1. monoclinic ordered Hf0.5Zr0.5O2 in Pc, #7, -0.8% (001) biaxial strain: PET-OMAD-S (machine-learned potential) ΔE vs. the undeformed cell 1.682 meV atom⁻¹, average in-plane stress (tensile positive) -3.053 GPa